{"formula": "La2OS2", "sg": "Cmc21", "xc": "DFT-PBEsol", "volume [Å³ per atom]": 22}
{"formula": "RaI3Br", "sg": "No. 1", "xc": "DFT-PBEsol", "volume [Å³ per atom]": 42}
{"formula": "LiTl2TiCl6 (lithium thallium titanium chloride)", "sg": "No. 148", "xc": "DFT-PBEsol", "volume [Å³ per atom]": 23}
{"formula": "InGa2As3", "sg": "C2", "xc": "hybrid DFT (HSE06)", "volume [Å³ per atom]": 25}
{"formula": "Pt4Au", "sg": "C2/m", "xc": "HISS", "volume [Å³ per atom]": 15}
{"formula": "TiAlCu6 intermetallic", "sg": "No. 25", "xc": "EAM (force field)", "remark": "doubtful: it relaxed to a cell whose proportions differ from the given one's by over 8%", "volume [Å³ per atom]": 13}
{"formula": "Co7Ga3", "sg": "C2/m", "xc": "DFT (r2SCAN)", "remark": "doubtful", "volume [Å³ per atom]": 12}
{"formula": "WRuB4 (tungsten ruthenium boride)", "sg": "No. 187", "xc": "DFT (r2SCAN)", "volume [Å³ per atom]": 9}
{"formula": "Sr3SeTeS", "sg": "No. 12", "xc": "DFT (r2SCAN)", "volume [Å³ per atom]": 32}
{"formula": "Cd2HgSSe2", "sg": "I-4m2", "xc": "Stillinger-Weber (force field)", "volume [Å³ per atom]": 27}
{"formula": "SrPbO2 (strontium lead oxide)", "sg": "No. 123", "xc": "SevenNet-0 (machine-learned potential)", "volume [Å³ per atom]": 18}
{"formula": "Mg2Pt5AsP", "sg": "P4mm", "xc": "LAK", "volume [Å³ per atom]": 17}